First-principles data

* amorphous HfO2 with 6.7 F atoms/nm², surface Hf atom (bonded to 7 O, and to F of the adsorbate; 4.5 Å below the adsorbate-free surface's top heavy atom) beside reacted ClF3 (split into ClF2 (on Hf) and F (on Hf)), coverage = 0.84/nm2: r2SCAN ΔSCF on r2SCAN+rVV10 geometries (remark: its lab check passed, but had no case like this; one small patch, and a learned potential made the glass; the surface is metastable, as it has a lower form; other products may be lower; less sure for a transition metal in a compound) Hf 4f7/2 binding energy shift relative to the substrate peak 0.15 eV, initial-state component of the Hf 4f7/2 binding energy shift with respect to the substrate line 0.10 eV, relaxation contribution to the Hf 4f7/2 chemical shift with respect to the substrate peak 0.05 eV